Calculated properties

Within TASK, C_i near the a-HfO2/a-InGaZn4O7 interface (0.4 Å into amorphous HfO2 from interface 2, bonded to 3 O at charge +4 and to 2 O + 1 Zn at charge +2) (remark: one site in one model; one charge is only metastable; not converged with the cell's size; its depth differs with its charge; the same calculation in HSE06 missed its lab check) is found to have a thermodynamic transition level ε(+4/+3) relative to the valence band maximum of amorphous InGaZn4O7 of 3.61 eV and a thermodynamic transition level ε(+4/+2) relative to the valence band maximum of amorphous InGaZn4O7 of 2.34 eV.